crystal & space group & system & method & result \\
\hline
zirconium titanium hydride ZrTi$_2$H$_3$ & Ama2 & - & DFT-PBEsol & near-Fermi-level density of states (DOS, window half-width ≈ 0.4 eV) 0.650 states/eV per atom \\
intermetallic FeCoNi(11$\bar{2}$0) surface & P3m1 & film 10.0 angstroms in thickness & PET-OMat-S (machine-learned potential) & surface energy per unit area 2.2 J m-2 \\
WVS2Te2 & P3m1, trigonal & - & DFT (LDA) & near-Fermi-level density of states (DOS, window half-width ≈ 0.4 eV) 0.415 states/eV per atom; spin polarization P close to the Fermi level -19.44 %; largest local spin magnetic moment μ$_{spin}$ 0.556 μB \\
strontium aluminum nitride Sr$_3$AlN$_3$ & P6$_3$/m & (0001) surface, film 13.3 angstroms in thickness & DFT-PBEsol & surface energy per unit area 0.6 J m-2 \\
Cd2Hg3Zn3S8 & P3m1 & - & MACE-MPA-0 (machine-learned potential) & formation enthalpy -0.5 eV atom⁻¹ \\
yttrium hafnium boride Y$_2$HfB$_6$ & R$\bar{3}$m & - & DFT-r2SCAN & polycrystalline P-wave velocity 8.066 km/s; transverse sound velocity v$_t$ of the polycrystalline aggregate 5.252 km/s; Debye temperature from elastic wave velocities 763.5 K \\
D022 Al$_3$V & I4/mmm & Ta replacing vanadium, Ta doping level: 20% & DFT (LDA) & near-Fermi-level density of states (DOS, window half-width ≈ 0.4 eV) 0.283 states/eV per atom \\
rhombohedral Bi2Se3 & R-3m & sheet, 1 layer & r²SCAN+D3(BJ) & E$_{vac}$ − E$_{VBM}$ 6.2 eV \\